Simulation summary

Q: What does r²SCAN+D3(BJ)-ATM give for a neutral Al vacancy (site 1 of 2) in monoclinic MgAl4O7 (C2/c, #15) (vs. pure elements, 48 atoms/cell) (remark: doubtful: it includes the strain energy of another functional's geometry)?
A: The defect formation enthalpy ΔHf is 13.12 eV.

Task: estimate the PBEsol+SOC result for β-Mn-type Mo3Al2C.
Answer: average DOS within approximately ±0.4 eV of the Fermi level 0.676 states/eV per atom

Q: What does PBEsol give for the triclinic CsHS2O7 (001) surface (P-1, #2) (8.6 Å thick film)?
A: The CBM depth below vacuum is 1.70 eV.

Q: What does BLYP give for the rhombohedral KTlCl2 (11-20) surface (R3m, #160) (10.8 Å thick film)?
A: The computed band gap is 3.79 eV.